DFT results

[HSEsol+SOC] Ca2LiAuIn4 (space group Amm2, orthorhombic), on the lattice of Sr2LiAuIn4: theoretical VBM–CBM gap = 0.00 eV
[r²SCAN] Cu3CaTe4 (space group P-43m, cubic): atomic volume = 26.2 Å³ per atom
[r²SCAN] Ta4B3P (space group R-3m): theoretical density = 12.49 g/cm3, nearest-neighbor distance averaged over all atoms = 2.304 Å, a-axis length = 3.326 Å, unit-cell parameter c = 32.78 Å, ⟨dNN⟩ (B site, 6-fold coordination) = 2.292 Å
[PBEsol] ordered Cd0.5Zn0.5Te (space group Amm2, orthorhombic): reflectivity at 589 nm = 41.48 %, RI at 589 nm = 4.253, k at 589 nm = 1.215, RI at 193 nm = 1.308, k at 193 nm = 2.256